{"compound": "LaAuPb", "space_group": "Cmc2₁, no. 36", "system": "cerium dopant on a lanthanum site, 1 in 8", "method": "PET-OMat-S (machine-learned potential)", "substitutional energy [eV]": 0.71}
{"compound": "BeHg₃Te₄", "space_group": "I-42m, no. 121", "system": "cadmium dopant on a mercury site (site 2 of 2), 1 in 12", "method": "hybrid DFT (HSE06)", "remark": "doubtful: it includes the strain energy of another functional's geometry", "substitutional energy [eV]": -0.61}
{"compound": "AuCuTeSe₃", "space_group": "P2₁/m, no. 11", "system": "bismuth dopant on a tellurium site, 1 in 8", "method": "DFT (r2SCAN)", "substitutional energy [eV]": 0.79}
{"compound": "delta′-dititanium nitride", "system": "gold dopant on a titanium site, 1 in 20", "method": "BEEF-vdW", "remark": "doubtful: it includes the strain energy of another functional's geometry", "substitutional energy [eV]": 3.35}
{"compound": "Mg3Y3RhCuZn", "space_group": "P3", "system": "La substituting for Y, 1 in 9", "method": "DFT-PBEsol", "substitutional energy [eV]": 0.17}
{"compound": "MgRuIn2", "space_group": "Cmcm", "system": "Ag substituting for Ru, 1 in 6", "method": "r2SCAN+rVV10", "substitutional energy [eV]": 0.02}
{"compound": "Ba3Au4Cu2", "space_group": "C2/m", "system": "Li substituting for Cu, 1 in 6", "method": "DFT (r2SCAN)", "substitutional energy [eV]": -0.32}
{"compound": "Mg₃Cd₅Te₈", "space_group": "Pm, no. 6", "system": "arsenic dopant on a tellurium site (site 4 of 8), 1 in 16", "method": "r2SCAN+rVV10", "remark": "doubtful: it includes the strain energy of another functional's geometry", "substitutional energy [eV]": 1.86}
{"compound": "TaMo", "space_group": "I4/mmm, no. 139", "system": "titanium dopant on a tantalum site (8-fold site), 1 in 16", "method": "hybrid DFT (HSE06)", "substitutional energy [eV]": 0.30}
{"compound": "CaAgRhH₆", "space_group": "F-43m, no. 216", "system": "manganese dopant on a rhodium site, 1 in 4", "method": "DFT (LDA)", "remark": "doubtful: it includes the strain energy of another functional's geometry", "substitutional energy [eV]": 2.38}
{"compound": "SrFe₂P₄", "space_group": "I4/mmm, no. 139", "system": "selenium dopant on a phosphorus site, 1 in 16", "method": "DFT (r2SCAN)", "substitutional energy [eV]": 0.89}
{"compound": "KCu₂NbSe₄", "space_group": "Pm, no. 6", "system": "cadmium dopant on a copper site (site 2 of 2), 1 in 8", "method": "PET-OMat-S (machine-learned potential)", "substitutional energy [eV]": 0.38}
{"compound": "Ir₄Cu", "space_group": "I4/m, no. 87", "system": "silver dopant on a copper site, 1 in 8", "method": "DFT (r2SCAN)", "substitutional energy [eV]": 1.25}
{"compound": "Cr₂₃C₆", "space_group": "Fm-3m, no. 225", "system": "sulfur dopant on a carbon site, 1 in 6", "method": "TM", "remark": "doubtful: it includes the strain energy of another functional's geometry", "substitutional energy [eV]": 0.46}
{"compound": "WRh₃", "space_group": "P6₃/mmc, no. 194", "system": "chromium dopant on a tungsten site, 1 in 6", "method": "r2SCAN+rVV10", "substitutional energy [eV]": 0.58}
{"compound": "TaMoCN", "space_group": "P-3m1, no. 164", "system": "phosphorus dopant on a carbon site, 1 in 8", "method": "DFT (r2SCAN)", "substitutional energy [eV]": 0.22}